First-principles data

When the (010) surface plane of Ag$_{2}$Cu$_{7}$Al$_{3}$ (Imm2, no. 44) (11.1 Å thick) is calculated with HSE06 (remark: doubtful), the DOS near E$_{F}$ (about ±0.2 eV) is 0.229 states/eV per atom. When Ta$_{2}$CoSi$_{2}$ (Immm, no. 71) is calculated with r2SCAN, the elastic-constant Debye temperature T$_{D}$ is 492.8 K. We ran SevenNet-0 (machine-learned potential) on a zirconium dopant on a tantalum site (Zr$_{Ta}$) in TaNb$_{2}$MoC$_{2}$ (P3m1, no. 156) (substitution level 1/4) and found that its ΔE$_{sub}$ is -0.2 eV. We ran PET-OMat-S (machine-learned potential) on a neutral Zr-on-Mo antisite in Zr2WMoC4 (P2/m) (32-atom cell, from the pure elements) and found that its energy of formation is -1.7 eV. We ran vdW-DF-cx+U+SOC on a two-dimensional crystal of CdI2-type cobalt(II) bromide (2-layer-thick film) and found that its CBM depth below vacuum is 4.5 eV. We ran r2SCAN+rVV10 on a mercury dopant on a cadmium site (Hg$_{Cd}$) (site 1 of 6) in ordered CdS$_{0.625}$Se$_{0.125}$Te$_{0.25}$ (Pmm2, no. 25) (substitution level 1/16) and found that its computed widest band gap in the vicinity of the Fermi level is 0.762 eV and its computed gap between the highest occupied and lowest unoccupied levels is 0.762 eV. We ran optB86b-vdW on Zn substituting for Si in CaCo2SiGe (I4mm) (1 in 5) (remark: doubtful: it includes the strain energy of another functional's geometry) and found that its ΔE$_{sub}$ is 1.7 eV. When Ge substituting for Pt in L12 CrPt3 (Pm-3m) (4.17% Ge) is calculated with HSE06 (remark: doubtful: the cells may be in different spin or electronic states, so their differences needn't come from the stated change), the DOS near E$_{F}$ (about ±0.4 eV) is 0.538 states/eV per atom, the spin polarization near the Fermi level is 27.39 %, the M$_{tot}$ per cell is 25.98 Bohr magnetons and the largest single-site spin moment (m$_{max}$) is 3.493 Bohr magnetons.